Computed values

ordered MgBr₀.₅Cl₁.₅ (R3̄m), native chlorine interstitial (Clᵢ); r2SCAN+rVV10 with HSE06 band edges; unpaired electron count at charge +1: 0.00; unpaired electron count at charge 0: 1; unpaired electron count at charge -1: 0.00
half-Heusler VRuSb, (111) surface, outermost layer Sb, subsurface Ru, from the bulk band edges; DFT (r2SCAN); ionisation energy: 4.89 eV
Ni₂Ga₃ (P3̄m1), (011̄1) surface, outermost layer Ga, subsurface Ni; DFT (r2SCAN); outward displacement of the outermost Ga atoms relative to the slab centre: -0.26 angstrom
Ag₂ZrTe₃ (C2/m), (401̄) surface, outermost layer Te, subsurface half a layer of Ag and Te; r2SCAN+rVV10; outward displacement of the outermost Te atoms relative to the slab centre: 0.07 angstrom